Computed values

* hexagonal La2O3 (P-3m1), Sb on La's site, charge -1, spin 1/2, about Cs symmetry, nucleus: La with 7 O at 2.36 to 2.79 Å, 3.48 Å from the atom with the most spin, mean of 2 alike: HSE06 (remark: this charge is never the stable one; the isotropic part lacks core polarization) eigenvalue of the ¹³⁹La hyperfine interaction tensor with the smallest absolute value 1.03 MHz, intermediate-magnitude principal value of the HFC tensor A(¹³⁹La) 2.26 MHz, largest-magnitude principal value of the ¹³⁹La hyperfine tensor 14.1 MHz